First-principles data

- Al2S3 (C2/m), (100) surface, 14.9 Å film: MACE-MPA-0+D3(BJ) (machine-learned potential) surface energy 0.40 J/m²
- Ti2MoPd (P4/mmm), W substituting for Mo, 1 in 8: DFT (PBEsol) density of states within about 0.4 eV of the Fermi level 0.748 states/eV per atom
- YNbSi (I4/mmm), (100) slab, 7.9 Å film: PET-OMat-S (machine-learned potential) surface energy 1.67 J/m²
- Ta2WN3 (P3): vdW-DF3-opt1 density of states within about 0.4 eV of the Fermi level 0.392 states/eV per atom
- BaSn2Ge2 (I4/mmm), (100) surface, 7.4 Å film: HSEsol computed band gap 0.00 eV
- Ti2Rh (I4/mmm), Sn on the Ti site, 1 in 18: DFT (PBEsol) density of states within about 0.4 eV of the Fermi level 0.687 states/eV per atom
- Ga2Al5PAs6 (Cm), neutral P-on-Ga antisite (next to 4 As), 28-atom cell: HSE06 hybrid DFT computed widest gap near the Fermi level 0.792 eV, computed gap between filled and empty levels 0.407 eV
- ZrTi3C2Se2 (P3m1), neutral Ti vacancy (site 2 of 3), 32-atom cell, from the pure elements: OFR2 (remark: doubtful: it includes the strain energy of another functional's geometry) defect formation energy 4.17 eV
- Tl2CdGeSe4 (I-42m), (001) slab, 10.0 Å film: DFT (PBEsol) surface energy 0.74 J/m²
- Zr4CoAg (P4/mmm), neutral Ag vacancy, 24-atom cell, from the pure elements: r2SCAN meta-GGA defect formation energy 1.52 eV
- MgMnSi (P4/nmm), neutral Si vacancy defect, 24-atom cell, from the pure elements: HSE06 hybrid DFT (remark: doubtful: it includes the strain energy of another functional's geometry) defect formation energy 1.23 eV
- LaPt2Si2 (Fmmm): SevenNet-l3i5 (machine-learned potential) volume 18.6 Å³ per atom
- tetragonal Ba2CoSi2O7, Ni on the Co site, 1 in 4: r2SCAN meta-GGA net spin moment of the cell 11 μB, largest spin moment on one atom 2.574 μB
- Ag2TlAsS4 (I222): DFT (PBEsol) volume 22.6 Å³ per atom
- La5PSe4 (I4/mmm), neutral La vacancy defect (next to 1 P and 5 Se), 30-atom cell: r2SCAN meta-GGA mean outward shift of the defect site's first shell of neighbours 0.059 Å, largest shift of a host atom 0.162 Å
- 1T-NbS2 (P-3m1), Zn substituting for Nb, 25% Zn: r2SCAN+rVV10 density of states within about 0.4 eV of the Fermi level 0.324 states/eV per atom
- AlB2-type vanadium diboride, Ga on the B site, 1 in 16: HSE06 hybrid DFT substitution energy 4.65 eV
- Ba2InSbSe5 (P21), S on the Se site (next to 1 In and 2 Sb), 1 in 20: r2SCAN meta-GGA (remark: doubtful: the cells may differ in a second way, such as a distortion that only some of them made, so their differences needn't come from the stated change) substitution energy -0.19 eV
- Ta3MoN4 (P2/m): MS-PBEl density of states within about 0.4 eV of the Fermi level 0.339 states/eV per atom
- Ba3Sr3ZrO8 (C2/m): r2SCAN meta-GGA energy of formation -3.09 eV per atom
- Pt5Ni4 (C2/m): MEAM (force field) lowest optical phonon at the zone centre (negative if imaginary) 74.73 cm⁻¹
- Co9Ag7 (P3m1), Ru on the Co site (site 2 of 9), 3.7% Ru: N12 density of states within about 0.4 eV of the Fermi level 0.885 states/eV per atom, spin polarisation near the Fermi level -58.22 %, net spin moment of the cell 40.64 μB, largest spin moment on one atom 1.638 μB
- VZn2Ga (P4/mmm): r2SCAN+SOC density of states within about 0.4 eV of the Fermi level 0.325 states/eV per atom
- InAlAsSb (P3m1), neutral In-on-As antisite (next to 1 Al and 3 In), 32-atom cell: SCAN+rVV10 computed gap between filled and empty levels 0.000 eV